Relaxed structures from a DFT study of these cases:
- N on O's site with added H near the interface of amorphous Al2O3 on β-Ga2O3(-201)
- N on O's site near the interface of amorphous Al2O3 on β-Ga2O3(-201)

They can include metastable forms and reference structures, such as a clean host or a free molecule. Learned potentials proposed many of the starting structures, and made any amorphous part.

A periodic cell (Al48Ga60HNO161, charge +2), relaxed in r2SCAN:
271
Lattice="10.5862 0 0 0.3246 10.5813 0 0 0 25.3893" pbc="T T T"
Al 0.448 9.945 0.024
Ga 5.952 8.689 0.123
Ga 3.663 6.668 0.213
Ga 9.866 2.266 0.345
Ga 7.813 0.154 0.421
Ga 1.678 4.238 0.45
O 3.367 4.865 0.813
O 5.433 6.95 0.777
O 7.594 9.08 1.027
O 0.973 2.672 1.083
O 0.39 5.521 1.067
O 4.752 9.964 1.1
O 9.578 0.478 1.171
O 3.871 1.922 1.241
O 6.191 4.029 1.162
O 8.376 6.136 1.155
O 6.643 1.445 1.263
O 2.589 7.705 1.27
O 10.474 8.5 1.299
O 1.837 10.438 1.308
O 8.792 3.398 1.395
Ga 6.444 5.887 2.007
Ga 4.328 3.771 2.082
Ga 2.071 1.608 2.231
Ga 1.025 7.192 2.237
Ga 8.684 8.026 2.175
Ga 3.197 9.285 2.156
Ga 5.059 0.801 2.418
Ga 7.258 2.911 2.483
Ga 9.363 4.956 2.478
Ga 10.834 10.118 2.622
O 4.928 5.318 3.125
O 7.112 7.36 3.135
O 2.754 3.219 3.161
O 3.314 0.392 3.3
O 5.498 2.53 3.338
O 9.883 6.723 3.251
O 7.655 4.638 3.37
O 2.058 6.04 3.418
O 4.267 8.193 3.394
O 1.471 8.838 3.405
O 9.246 9.458 3.446
O 0.625 1.077 3.487
O 6.446 10.264 3.511
O 8.32 1.787 3.599
O 10.513 3.939 3.559
Ga 3.767 6.504 3.944
Ga 5.973 8.532 3.974
Ga 7.789 0.119 4.138
Ga 10.012 2.273 4.13
Ga 1.648 4.369 4.059
Ga 9.748 6.887 5.124
Ga 3.191 0.521 5.155
Ga 5.367 2.659 5.187
Ga 7.549 4.783 5.22
Ga 1.353 8.965 5.245
O 4.894 0.972 5.746
O 9.261 5.212 5.728
O 0.838 7.284 5.742
O 7.051 3.095 5.794
O 5.804 8.693 5.844
O 3.041 9.44 5.75
O 4.219 3.852 5.941
O 1.481 4.497 5.927
O 3.646 6.61 5.853
O 8.595 8.082 5.906
O 7.668 0.335 5.983
O 2.058 1.719 5.955
O 9.884 2.394 5.984
O 6.412 5.991 5.953
O 10.764 10.175 5.998
Ga 8.174 2.05 6.95
Ga 4.844 5.411 6.922
Ga 4.069 8.333 6.924
Ga 6.235 10.371 6.863
Ga 0.513 1.136 6.982
Ga 2.658 3.268 6.95
Ga 10.292 4.161 6.988
Ga 1.889 6.237 6.953
Ga 7.056 7.511 6.997
Ga 9.204 9.596 6.997
O 4.688 9.895 7.945
O 9.282 0.791 8.023
O 0.911 2.899 7.988
O 8.734 3.564 8.003
O 3.104 5.021 7.984
O 0.357 5.658 8.014
O 5.242 7.121 7.975
O 2.51 7.778 7.955
N 7.399 9.232 7.974
O 6.491 1.528 8.108
O 1.533 0.065 8.222
O 3.688 2.195 8.187
O 5.895 4.365 8.196
O 8.103 6.4 8.22
O 10.262 8.517 8.219
Ga 3.232 0.505 8.765
Ga 5.255 2.809 8.839
Ga 7.591 4.748 8.815
Ga 9.785 6.838 8.812
Ga 1.376 8.958 8.782
H 6.749 1.046 8.91
Ga 5.183 7.235 9.842
Ga 9.248 0.877 9.898
Ga 0.808 3.042 9.851
Ga 2.975 5.163 9.855
Ga 7.397 9.293 9.855
O 0.348 1.349 10.416
O 2.513 3.465 10.399
O 4.678 5.568 10.436
O 6.868 7.64 10.465
O 9.077 9.78 10.451
O 5.922 -0.001 10.579
O 3.154 0.638 10.622
O 8.044 2.079 10.613
O 10.225 4.228 10.623
O 4.028 8.441 10.604
O 1.277 9.089 10.639
O 5.294 2.778 10.676
O 7.477 4.864 10.68
O 1.83 6.346 10.657
O 9.676 6.975 10.674
Ga 1.382 0.266 11.643
Ga 8.681 3.637 11.65
Ga 4.678 9.98 11.601
Ga 6.503 1.52 11.678
Ga 3.539 2.412 11.683
Ga 5.706 4.529 11.73
Ga 0.271 5.753 11.685
Ga 7.911 6.605 11.737
Ga 2.479 7.871 11.656
Ga 10.111 8.717 11.694
O 10.737 10.276 12.649
O 4.76 1.16 12.707
O 2.006 1.798 12.654
O 6.944 3.274 12.737
O 4.142 3.948 12.689
O 6.341 6.047 12.734
O 8.549 8.151 12.689
O 2.906 9.606 12.665
O 7.543 0.434 12.85
O 9.726 2.568 12.828
O 1.314 4.67 12.847
O 9.132 5.391 12.781
O 0.705 7.522 12.785
O 5.703 8.913 12.822
O 3.48 6.842 12.938
Ga 9.242 0.889 13.357
Ga 0.833 2.996 13.392
Ga 7.387 9.338 13.416
Ga 2.977 5.152 13.459
Ga 5.174 7.273 13.459
Al 2.817 9.722 14.434
Al 4.69 1.201 14.511
Al 6.902 3.368 14.536
Al 9.157 5.474 14.606
Al 0.581 7.628 14.596
O 6.315 1.747 15.003
O 4.476 10.146 14.95
O 8.556 3.853 15.096
O 0.207 5.96 15.119
O 1.319 0.227 15.161
O 9.101 0.975 15.195
O 0.753 2.903 15.222
O 5.68 4.512 15.221
O 2.187 8.223 15.151
O 2.896 5.043 15.267
O 8.033 6.662 15.325
O 5.351 7.369 15.307
O 7.282 9.483 15.259
O 3.548 2.296 15.354
O 10.009 8.743 15.397
Al 6.444 6.062 15.916
Al 1.882 1.709 16.003
Al 7.335 0.657 16.093
Al 4.079 3.886 16.091
Al 9.663 2.715 16.222
Al 5.585 9.041 16.164
Al 10.522 10.34 16.169
Al 1.378 5.144 16.439
Al 8.479 8.281 16.419
Al 2.367 8.296 16.947
O 5.687 0.121 17.092
O 0.121 1.357 17.131
O 7.984 2.216 17.106
O 10.498 4.164 17.191
O 8.749 10.177 17.232
O 1.537 6.769 17.348
O 6.763 8.068 17.338
O 3.969 9.043 17.257
O 2.673 4.154 17.423
O 6.934 5.243 17.398
O 2.627 1.029 17.548
O 1.054 9.429 17.473
O 5.118 3.488 17.69
O 9.33 7.192 17.707
Al 4.115 0.133 17.913
Al 6.993 3.412 18.092
Al 1.106 0.418 18.272
Al 8.213 5.95 18.363
Al 3.82 4.11 18.727
Al 0.354 7.42 18.669
Al 7.772 0.518 18.758
Al 10.223 4.112 18.919
O 8.469 4.256 18.987
Al 6.617 8.268 19.107
O 6.636 1.909 19.201
O 10.701 5.762 19.559
O 2.068 7.906 19.644
O 4.363 0.444 19.667
O 4.166 5.564 19.659
O 7.484 6.812 19.722
O 4.91 8.341 19.708
O 7.537 9.638 19.699
O 9.124 0.702 19.885
O 0.456 2.882 19.874
O 10.264 8.613 19.919
O 1.114 0.177 19.954
O 3.479 2.941 20.012
Al 3.591 7.177 20.108
Al 5.187 2.06 20.29
Al 1.933 3.087 20.831
Al 4.41 9.711 20.797
Al 10.535 1.3 20.926
Al 1.22 9.103 20.888
Al 8.998 9.612 20.905
O 5.802 3.716 20.965
Al 5.017 5.307 21.336
Al 0.317 5.827 21.308
Al 7.973 6.499 21.397
O 1.657 4.675 21.678
O 9.231 5.25 21.839
O 4.071 6.869 21.797
O 2.9 9.444 21.766
O 8.627 8.046 21.933
O 10.572 10.25 21.916
O 5.369 1.479 21.985
O 1.551 1.83 21.958
O 0.869 7.359 21.988
O 6.393 6.243 22.073
O 5.539 9.317 22.084
O 9.472 2.216 22.219
O 7.796 0.001 22.303
Al 6.137 0.077 22.754
Al 5.594 3.137 22.775
O 4.279 4.408 22.755
Al 5.467 7.645 22.829
Al 8.874 3.75 22.896
Al 9.238 0.655 23.229
Al 2.643 4.766 23.179
O 7.18 3.709 23.491
Al 3.093 9.421 23.564
Al 1.729 1.726 23.69
Al 0.965 7.381 23.735
Al 8.615 8.275 23.699
O 6.904 7.96 23.992
O 3.045 0.54 24.104
O 2.052 3.413 24.154
O 2.184 6.149 24.201
O 9.856 7.032 24.236
O 4.256 8.168 24.186
O 0.219 1.035 24.35
O 1.508 8.965 24.251
O 5.264 2.421 24.417
O 9.748 4.137 24.404
O 9.394 9.729 24.394
O 6.19 10.501 24.506
O 8.247 1.671 24.668
Al 4.478 0.975 25.154
Al 6.815 2.888 25.156
Al 9.574 5.647 25.298

A periodic cell (Al48Ga60HNO161), relaxed in r2SCAN:
271
Lattice="10.5862 0 0 0.3246 10.5813 0 0 0 25.3893" pbc="T T T"
Al 0.454 9.941 0.023
Ga 5.964 8.688 0.12
Ga 3.672 6.665 0.215
Ga 9.872 2.261 0.34
Ga 7.821 0.152 0.412
Ga 1.683 4.243 0.44
O 3.37 4.864 0.825
O 5.442 6.949 0.784
O 7.597 9.085 1.033
O 0.975 2.68 1.086
O 0.391 5.522 1.069
O 4.757 9.96 1.1
O 9.585 0.476 1.174
O 3.873 1.92 1.234
O 6.197 4.03 1.155
O 8.384 6.145 1.153
O 6.645 1.443 1.258
O 2.603 7.7 1.281
O 10.482 8.498 1.302
O 1.84 10.436 1.309
O 8.803 3.399 1.39
Ga 6.453 5.888 2.014
Ga 4.334 3.77 2.085
Ga 2.071 1.609 2.224
Ga 1.034 7.194 2.243
Ga 8.688 8.03 2.174
Ga 3.206 9.284 2.159
Ga 5.061 0.802 2.415
Ga 7.266 2.908 2.473
Ga 9.382 4.952 2.465
Ga 10.836 10.12 2.624
O 4.935 5.316 3.13
O 7.119 7.364 3.148
O 2.758 3.215 3.167
O 3.303 0.39 3.287
O 5.497 2.536 3.324
O 7.664 4.651 3.341
O 9.891 6.721 3.251
O 2.069 6.038 3.428
O 4.281 8.195 3.409
O 1.477 8.837 3.405
O 9.253 9.451 3.449
O 0.626 1.081 3.49
O 6.452 10.265 3.499
O 8.332 1.778 3.574
O 10.519 3.937 3.563
Ga 3.78 6.504 3.956
Ga 5.984 8.543 3.99
Ga 7.795 0.117 4.141
Ga 10.009 2.273 4.149
Ga 1.656 4.366 4.072
Ga 3.151 0.534 5.141
Ga 9.747 6.884 5.121
Ga 5.363 2.664 5.183
Ga 7.552 4.782 5.189
Ga 1.36 8.963 5.246
O 4.861 0.972 5.678
O 7.062 3.101 5.721
O 9.254 5.216 5.72
O 0.838 7.285 5.739
O 3.049 9.436 5.734
O 4.208 3.851 5.937
O 1.484 4.5 5.937
O 6.391 5.967 5.926
O 3.66 6.618 5.866
O 8.589 8.052 5.935
O 5.856 8.71 5.88
O 7.685 0.301 5.965
O 2.037 1.726 5.97
O 9.863 2.409 5.994
O 10.774 10.174 5.989
Ga 4.838 5.391 6.937
Ga 7.036 7.485 6.918
Ga 4.075 8.361 6.939
Ga 6.191 10.48 6.903
Ga 0.481 1.146 7.004
Ga 8.098 2.055 6.987
Ga 2.664 3.262 6.977
Ga 10.277 4.157 6.99
Ga 1.883 6.242 6.963
Ga 9.231 9.568 6.987
O 6.511 1.504 7.946
O 4.666 9.915 7.941
O 9.326 0.833 8.021
O 0.91 2.917 8
O 8.707 3.61 7.994
O 3.099 5.036 7.988
O 0.333 5.67 8.006
O 5.296 7.157 7.969
O 2.53 7.779 7.962
N 7.523 9.438 8.077
O 1.528 0.075 8.227
O 3.712 2.211 8.209
O 5.879 4.356 8.212
O 8.064 6.476 8.219
O 10.304 8.52 8.22
H 7.674 10.441 8.264
Ga 3.226 0.526 8.766
Ga 5.393 2.678 8.789
Ga 7.566 4.797 8.802
Ga 9.774 6.867 8.804
Ga 1.399 8.966 8.791
Ga 5.173 7.249 9.841
Ga 9.221 0.897 9.884
Ga 0.796 3.042 9.861
Ga 2.982 5.152 9.86
Ga 7.375 9.294 9.967
O 0.327 1.356 10.427
O 2.497 3.469 10.409
O 4.675 5.584 10.435
O 6.855 7.626 10.48
O 9.075 9.805 10.486
O 3.134 0.641 10.629
O 8.044 2.096 10.632
O 10.217 4.235 10.63
O 4.015 8.442 10.613
O 1.276 9.092 10.65
O 5.301 2.769 10.654
O 7.475 4.882 10.674
O 1.83 6.341 10.66
O 9.67 6.985 10.671
O 6.207 10.55 10.657
Ga 1.369 0.278 11.645
Ga 8.67 3.64 11.65
Ga 4.65 9.982 11.637
Ga 6.49 1.519 11.656
Ga 3.54 2.408 11.667
Ga 5.703 4.523 11.711
Ga 0.265 5.759 11.682
Ga 2.471 7.87 11.662
Ga 10.108 8.729 11.702
Ga 7.901 6.604 11.75
O 4.737 1.175 12.723
O 1.998 1.809 12.651
O 6.936 3.286 12.735
O 4.133 3.955 12.668
O 6.33 6.04 12.738
O 8.533 8.165 12.685
O 2.895 9.608 12.674
O 10.736 10.28 12.668
O 9.719 2.576 12.836
O 9.127 5.404 12.781
O 0.696 7.529 12.793
O 5.688 8.902 12.846
O 7.529 0.445 12.858
O 1.303 4.678 12.852
O 3.47 6.842 12.947
Ga 9.231 0.896 13.36
Ga 0.826 3 13.396
Ga 7.372 9.348 13.428
Ga 2.971 5.148 13.459
Ga 5.167 7.262 13.474
Al 2.801 9.733 14.445
Al 4.673 1.211 14.525
Al 6.89 3.377 14.534
Al 9.144 5.488 14.607
Al 0.57 7.639 14.608
O 4.459 10.152 14.948
O 6.301 1.758 15.006
O 8.546 3.868 15.082
O 0.195 5.97 15.119
O 1.306 0.247 15.154
O 9.092 0.985 15.196
O 0.743 2.919 15.225
O 5.67 4.524 15.213
O 2.173 8.234 15.163
O 2.885 5.049 15.268
O 8.018 6.673 15.32
O 5.336 7.369 15.321
O 7.27 9.488 15.266
O 3.53 2.309 15.36
O 9.993 8.754 15.402
Al 6.437 6.065 15.922
Al 1.862 1.718 16.016
Al 7.312 0.672 16.118
Al 4.068 3.896 16.101
Al 9.645 2.728 16.218
Al 5.567 9.052 16.171
Al 10.505 10.354 16.179
Al 1.362 5.154 16.448
Al 8.464 8.295 16.431
Al 2.347 8.309 16.97
O 5.652 0.129 17.069
O 0.115 1.376 17.13
O 7.977 2.249 17.081
O 10.478 4.175 17.188
O 8.73 10.198 17.238
O 1.509 6.781 17.346
O 6.752 8.079 17.343
O 3.955 9.049 17.264
O 2.648 4.168 17.432
O 6.931 5.244 17.397
O 1.044 9.456 17.458
O 2.611 1.037 17.553
O 5.094 3.512 17.669
O 9.313 7.189 17.705
Al 4.099 0.142 17.921
Al 6.974 3.402 18.096
Al 1.084 0.427 18.29
Al 8.209 5.942 18.365
Al 3.809 4.112 18.726
Al 0.329 7.422 18.689
Al 7.794 0.543 18.814
Al 10.217 4.103 18.92
O 8.464 4.254 18.991
Al 6.626 8.272 19.114
O 6.621 1.914 19.175
O 10.707 5.745 19.556
O 2.102 7.906 19.625
O 4.366 0.442 19.671
O 4.172 5.56 19.661
O 7.479 6.806 19.722
O 4.922 8.339 19.716
O 7.543 9.636 19.705
O 9.143 0.689 19.889
O 0.463 2.872 19.861
O 10.297 8.584 19.923
O 1.167 0.171 19.96
O 3.486 2.938 20.006
Al 3.607 7.174 20.114
Al 5.211 2.064 20.282
Al 1.938 3.067 20.823
Al 4.408 9.711 20.798
Al 10.526 1.275 20.901
Al 1.227 9.102 20.852
Al 9.052 9.607 20.863
O 5.812 3.719 20.973
Al 5.028 5.298 21.34
Al 0.326 5.821 21.304
Al 7.984 6.497 21.395
O 1.663 4.659 21.673
O 9.239 5.24 21.836
O 4.084 6.861 21.802
O 2.91 9.426 21.771
O 8.639 8.035 21.925
O 10.596 10.241 21.922
O 5.39 1.475 21.981
O 1.57 1.823 21.959
O 0.903 7.325 22.001
O 6.405 6.24 22.077
O 5.539 9.316 22.088
O 9.492 2.212 22.235
O 8.139 10.552 22.317
Al 6.155 0.069 22.747
Al 5.606 3.137 22.765
O 4.288 4.411 22.77
Al 5.479 7.641 22.827
Al 8.889 3.738 22.893
Al 9.256 0.648 23.211
Al 2.647 4.76 23.173
O 7.192 3.708 23.492
Al 3.099 9.412 23.56
Al 1.735 1.72 23.681
Al 0.974 7.372 23.734
Al 8.62 8.293 23.673
O 6.912 7.963 23.994
O 3.052 0.532 24.105
O 2.06 3.407 24.155
O 2.188 6.133 24.217
O 9.861 7.043 24.237
O 4.262 8.158 24.19
O 1.52 8.954 24.262
O 0.233 1.029 24.359
O 5.27 2.423 24.411
O 9.757 4.148 24.403
O 9.406 9.729 24.402
O 6.197 10.501 24.503
O 8.254 1.674 24.673
Al 4.487 0.977 25.145
Al 6.819 2.888 25.147
Al 9.577 5.659 25.291

A periodic cell (Al48Ga60HNO161), relaxed in r2SCAN:
271
Lattice="10.5862 0 0 0.3246 10.5813 0 0 0 25.3893" pbc="T T T"
Al 0.453 9.939 0.02
Ga 5.96 8.684 0.114
Ga 3.665 6.661 0.21
Ga 9.871 2.261 0.337
Ga 7.822 0.148 0.413
Ga 1.681 4.236 0.441
O 3.368 4.858 0.821
O 5.435 6.942 0.772
O 7.595 9.081 1.027
O 0.977 2.672 1.085
O 0.391 5.519 1.059
O 8.376 6.129 1.148
O 4.757 9.957 1.098
O 9.587 0.476 1.17
O 3.876 1.914 1.24
O 6.193 4.022 1.162
O 6.645 1.438 1.262
O 2.593 7.698 1.27
O 10.477 8.498 1.297
O 1.845 10.433 1.311
O 8.796 3.392 1.393
Ga 6.444 5.884 2.006
Ga 4.331 3.764 2.085
Ga 2.076 1.601 2.23
Ga 1.026 7.191 2.235
Ga 8.683 8.03 2.176
Ga 3.203 9.277 2.157
Ga 5.065 0.79 2.417
Ga 7.261 2.904 2.481
Ga 9.364 4.952 2.469
Ga 10.835 10.115 2.619
O 4.93 5.311 3.126
O 7.11 7.356 3.127
O 2.759 3.211 3.164
O 9.886 6.716 3.239
O 3.319 0.386 3.305
O 5.501 2.521 3.341
O 7.658 4.635 3.367
O 2.063 6.032 3.409
O 4.273 8.185 3.385
O 1.466 8.832 3.406
O 9.246 9.462 3.436
O 0.628 1.074 3.485
O 10.518 3.934 3.547
O 6.452 10.256 3.509
O 8.325 1.782 3.59
Ga 3.769 6.501 3.942
Ga 5.977 8.525 3.981
Ga 10.013 2.271 4.125
Ga 1.651 4.365 4.055
Ga 7.793 0.115 4.152
Ga 9.743 6.879 5.115
Ga 3.196 0.506 5.166
Ga 5.371 2.64 5.195
Ga 7.548 4.787 5.219
Ga 1.331 8.963 5.251
O 9.27 5.196 5.713
O 0.842 7.268 5.727
O 3.025 9.426 5.742
O 4.895 0.958 5.761
O 7.05 3.1 5.792
O 3.646 6.599 5.848
O 5.789 8.687 5.84
O 4.225 3.841 5.945
O 1.487 4.488 5.921
O 8.593 8.06 5.873
O 7.662 0.365 5.977
O 2.056 1.704 5.963
O 9.89 2.396 5.976
O 6.417 5.993 5.957
O 10.741 10.162 6.008
Ga 8.175 2.038 6.94
Ga 2.657 3.26 6.947
Ga 4.849 5.416 6.918
Ga 1.89 6.234 6.948
Ga 4.068 8.341 6.927
Ga 6.238 10.343 6.906
Ga 0.495 1.12 6.987
Ga 10.291 4.154 6.984
Ga 7.074 7.535 7.001
Ga 9.167 9.565 7.037
N 7.452 9.25 7.948
O 4.658 9.892 7.947
O 9.301 0.819 8.027
O 0.912 2.899 7.987
O 8.73 3.564 7.994
O 3.103 5.017 7.981
O 0.361 5.647 8.011
O 5.242 7.117 7.972
O 2.52 7.764 7.956
O 6.493 1.541 8.12
O 1.518 0.065 8.231
O 3.682 2.199 8.196
O 5.891 4.368 8.199
O 8.112 6.395 8.216
O 10.294 8.498 8.222
Ga 3.222 0.502 8.756
Ga 5.252 2.811 8.838
Ga 7.592 4.75 8.806
Ga 9.791 6.837 8.805
Ga 1.387 8.948 8.779
H 6.756 1.057 8.918
Ga 0.805 3.045 9.846
Ga 2.972 5.169 9.849
Ga 5.183 7.241 9.834
Ga 7.391 9.295 9.806
Ga 9.248 0.878 9.893
O 0.344 1.358 10.425
O 2.507 3.473 10.402
O 4.672 5.574 10.436
O 6.863 7.651 10.461
O 9.066 9.788 10.453
O 3.149 0.642 10.62
O 8.042 2.082 10.615
O 10.222 4.231 10.622
O 4.025 8.439 10.609
O 1.277 9.091 10.64
O 6.246 10.58 10.581
O 5.289 2.783 10.677
O 7.472 4.866 10.674
O 1.827 6.348 10.659
O 9.674 6.977 10.672
Ga 1.38 0.269 11.64
Ga 8.674 3.641 11.647
Ga 4.68 9.982 11.593
Ga 6.5 1.517 11.674
Ga 3.536 2.414 11.68
Ga 5.702 4.533 11.728
Ga 0.265 5.76 11.685
Ga 7.902 6.618 11.724
Ga 2.473 7.877 11.659
Ga 10.102 8.725 11.683
O 10.733 10.279 12.646
O 4.754 1.166 12.708
O 2.002 1.805 12.651
O 6.938 3.279 12.735
O 4.135 3.954 12.686
O 6.336 6.053 12.726
O 8.548 8.154 12.69
O 2.899 9.609 12.665
O 9.722 2.571 12.825
O 1.309 4.675 12.846
O 9.126 5.399 12.772
O 0.699 7.529 12.787
O 5.699 8.916 12.822
O 7.54 0.439 12.852
O 3.475 6.845 12.941
Ga 9.24 0.891 13.359
Ga 0.828 2.999 13.391
Ga 7.384 9.341 13.416
Ga 2.971 5.156 13.462
Ga 5.171 7.278 13.459
Al 2.802 9.73 14.435
Al 4.677 1.204 14.516
Al 6.894 3.373 14.536
Al 9.145 5.488 14.597
Al 0.57 7.639 14.601
O 4.461 10.146 14.938
O 6.304 1.753 14.998
O 1.307 0.245 15.145
O 8.552 3.866 15.074
O 0.196 5.969 15.112
O 9.096 0.983 15.192
O 0.745 2.917 15.219
O 5.673 4.522 15.207
O 2.174 8.233 15.157
O 2.887 5.051 15.269
O 8.02 6.672 15.314
O 5.341 7.373 15.306
O 7.272 9.486 15.256
O 3.534 2.305 15.35
O 9.995 8.753 15.398
Al 6.438 6.066 15.915
Al 1.865 1.715 16.009
Al 7.313 0.669 16.113
Al 4.069 3.893 16.095
Al 9.647 2.728 16.214
Al 5.569 9.051 16.163
Al 10.506 10.352 16.177
Al 1.362 5.152 16.445
Al 8.465 8.291 16.425
Al 2.348 8.307 16.963
O 5.652 0.126 17.06
O 0.117 1.375 17.125
O 7.976 2.25 17.07
O 10.479 4.173 17.184
O 8.73 10.197 17.234
O 1.509 6.78 17.342
O 6.752 8.076 17.335
O 3.956 9.046 17.256
O 2.647 4.162 17.427
O 6.931 5.244 17.391
O 2.614 1.035 17.546
O 1.047 9.456 17.453
O 5.094 3.51 17.663
O 9.314 7.187 17.701
Al 4.101 0.139 17.915
Al 6.975 3.4 18.09
Al 1.086 0.427 18.286
Al 8.209 5.939 18.36
Al 3.809 4.107 18.721
Al 0.33 7.418 18.687
Al 7.793 0.538 18.813
Al 10.217 4.1 18.916
O 8.464 4.25 18.984
Al 6.626 8.267 19.109
O 6.622 1.911 19.169
O 10.706 5.742 19.553
O 2.102 7.902 19.621
O 4.368 0.438 19.666
O 4.172 5.555 19.657
O 7.48 6.802 19.718
O 4.921 8.334 19.709
O 7.542 9.631 19.7
O 9.143 0.686 19.885
O 0.464 2.869 19.857
O 10.297 8.581 19.918
O 1.167 0.169 19.956
O 3.486 2.933 20.002
Al 3.606 7.169 20.11
Al 5.213 2.06 20.28
Al 1.938 3.064 20.82
Al 1.227 9.099 20.848
Al 4.408 9.707 20.793
Al 10.525 1.271 20.899
Al 9.052 9.602 20.861
O 5.813 3.715 20.971
Al 5.027 5.293 21.337
Al 0.325 5.817 21.302
Al 7.984 6.493 21.392
O 1.663 4.655 21.67
O 9.238 5.235 21.834
O 4.084 6.856 21.797
O 2.91 9.423 21.767
O 8.64 8.031 21.921
O 10.596 10.237 21.918
O 5.39 1.472 21.979
O 1.569 1.82 21.956
O 0.901 7.322 21.998
O 6.405 6.236 22.073
O 5.541 9.312 22.08
O 9.49 2.207 22.232
O 8.138 10.548 22.312
Al 6.155 0.065 22.744
Al 5.605 3.132 22.765
O 4.287 4.405 22.766
Al 5.478 7.638 22.822
Al 8.887 3.732 22.892
Al 9.254 0.644 23.209
Al 2.646 4.756 23.171
O 7.19 3.704 23.493
Al 3.097 9.41 23.556
Al 1.733 1.718 23.679
Al 0.973 7.369 23.731
Al 8.62 8.287 23.671
O 6.911 7.959 23.989
O 3.05 0.53 24.103
O 2.057 3.404 24.153
O 2.191 6.133 24.21
O 9.859 7.036 24.234
O 4.262 8.16 24.184
O 1.518 8.952 24.257
O 0.231 1.026 24.355
O 5.269 2.419 24.413
O 9.754 4.137 24.403
O 9.406 9.725 24.398
O 6.194 10.497 24.5
O 8.251 1.668 24.672
Al 4.486 0.971 25.146
Al 6.819 2.881 25.15
Al 9.576 5.651 25.289
